First-principles data

[r2SCAN+rVV10] amorphous Ge₀.₁₅S₀.₈₅ (remark: a learned potential made the glass; its conductivities tend to be high): Cahill-Pohl minimum thermal conductivity at 300 K = 0.31 W/(m K), Cahill-Pohl minimum thermal conductivity at high temperature = 0.31 W/(m K), longitudinal speed of sound = 2.44 km/s, transverse speed of sound = 1.32 km/s
[r2SCAN+rVV10] amorphous Si₀.₆₃Ge₀.₂₇Na₀.₁O₁.₈₅ (remark: a learned potential made the glass): Cahill-Pohl minimum thermal conductivity at 300 K = 0.94 W/(m K), Cahill-Pohl minimum thermal conductivity at high temperature = 1.0 W/(m K), longitudinal speed of sound = 5.10 km/s, transverse speed of sound = 3.08 km/s
[r2SCAN+rVV10] amorphous Hf74Mg19Al7 oxynitride with 48% N (remark: a learned potential made the glass): Cahill-Pohl minimum thermal conductivity at 300 K = 0.95 W/(m K), Cahill-Pohl minimum thermal conductivity at high temperature = 1.1 W/(m K), longitudinal speed of sound = 5.08 km/s, transverse speed of sound = 2.69 km/s
[r2SCAN+rVV10] amorphous B₀.₄₆Si₀.₃₁Zr₀.₂₃O₁.₇₇ (remark: a learned potential made the glass): Cahill-Pohl minimum thermal conductivity at 300 K = 1.0 W/(m K), Cahill-Pohl minimum thermal conductivity at high temperature = 1.1 W/(m K), longitudinal speed of sound = 5.21 km/s, transverse speed of sound = 3.01 km/s
[r2SCAN+rVV10] amorphous Hf57Zr23Ta15Si5 oxide (remark: a learned potential made the glass): Cahill-Pohl minimum thermal conductivity at 300 K = 0.93 W/(m K), Cahill-Pohl minimum thermal conductivity at high temperature = 1.0 W/(m K), longitudinal speed of sound = 4.87 km/s, transverse speed of sound = 2.53 km/s
[r2SCAN+rVV10] amorphous La₀.₆₉Hf₀.₂₆Zr₀.₀₅O₁.₆₅₅ (remark: a learned potential made the glass): Cahill-Pohl minimum thermal conductivity at 300 K = 0.75 W/(m K), Cahill-Pohl minimum thermal conductivity at high temperature = 0.82 W/(m K), longitudinal speed of sound = 4.57 km/s, transverse speed of sound = 2.31 km/s
[r2SCAN+rVV10] amorphous Si₀.₆₃Ba₀.₃₇O₁.₆₃ (remark: a learned potential made the glass): Cahill-Pohl minimum thermal conductivity at 300 K = 0.76 W/(m K), Cahill-Pohl minimum thermal conductivity at high temperature = 0.82 W/(m K), longitudinal speed of sound = 4.46 km/s, transverse speed of sound = 2.39 km/s
[r2SCAN+rVV10] amorphous SiO₂–CaO (55.4 mol% SiO₂, 44.6 mol% CaO) (remark: a learned potential made the glass): Cahill-Pohl minimum thermal conductivity at 300 K = 1.0 W/(m K), Cahill-Pohl minimum thermal conductivity at high temperature = 1.1 W/(m K), longitudinal speed of sound = 5.64 km/s, transverse speed of sound = 3.08 km/s